With r2SCAN+rVV10, we obtain for MoSi₂As₄ (space group P6₃/mmc, #194) a shear modulus of 31 GPa and a Young's modulus of 77 GPa.

Calculations on IrTe (space group P63/mmc) with DFT-r2SCAN yield a density of 13.10 g/cm³, a cohesive energy of 4.62 eV/atom and a states at Fermi level of 0.479 per eV per atom.

Calculations on TbH₃ (space group P3̄c1, #165) with DFT-r2SCAN yield a density of 6.94 g/cm³ and an energy above competing phases of -74 meV/atom. Experiment gives TbH3 (hexagonal, P-3c1) a density of 6.81 g/cm³.

Calculations on AlSiSe₃ (space group P3̄1m, #162) with diffusion Monte Carlo on cohesion (with LDA's fixed nodes) yield a cohesive energy by diffusion Monte Carlo of 3.94 eV per atom.